Computed values

## amorphous indium zinc oxide with an atomic In:Zn ratio of 1:5, defect-free, quenched sample 6
r2SCAN ΔSCF results
remark: such values missed their lab check; a learned potential made the glass
change in the mean binding-energy difference O 1s less In 3d (relative to crystalline In2O3): 0.07 eV
change in the mean binding-energy difference O 1s less Zn 2p (relative to crystalline ZnO): -0.57 eV

## amorphous In-Ga-Zn-O (In:Ga:Zn = 2:1:2), defect-free, quenched sample 7
HSE06 ΔSCF on r2SCAN geometries results
remark: such values missed their lab check; a learned potential made the glass
change in the mean binding-energy difference O 1s less In 3d (relative to crystalline In2O3): 0.12 eV
change in the mean binding-energy difference O 1s less Ga 2p (relative to crystalline β-Ga2O3): -0.38 eV
change in the mean binding-energy difference O 1s less Zn 2p (relative to crystalline ZnO): -0.34 eV

## amorphous In-Ga-Zn-O (In:Ga:Zn = 1:3:2), defect-free, quenched sample 6
HSE06 ΔSCF on r2SCAN geometries results
remark: such values missed their lab check; a learned potential made the glass
change in the mean binding-energy difference O 1s less In 3d (relative to crystalline In2O3): 0.31 eV
change in the mean binding-energy difference O 1s less Ga 2p (relative to crystalline β-Ga2O3): -0.12 eV
change in the mean binding-energy difference O 1s less Zn 2p (relative to crystalline ZnO): -0.20 eV